Calculated properties

r2SCAN+rVV10 predicts that (Mg,Nb)-codoped HfO2 in the non-polar Pbcn phase, with Mg on 3.12% and Nb on 6.25% of cation sites (σ = 0, single SQS configuration, Hf29Nb2MgO64) has an effective number of nearest neighbors of Nb of 5.6, an average bond length lav of Nb of 1.982 Å, an effective number of nearest neighbors of Hf of 5.8, an average bond length lav of Hf of 2.078 Å, an effective number of nearest neighbors of Mg of 5.9 and an average bond length lav of Mg of 2.101 Å.

r2SCAN+rVV10 predicts that the perovskite polymorph of KNbO3 ((111) film, -2% epitaxial strain, R3m structure) (remark: not checked against measurements) has an effective number of neighbours coordinating niobium of 5.6, a maximum Nb displacement from the ideal position of 0.17 Å and a maximum O displacement from the ideal position of 0.01 Å.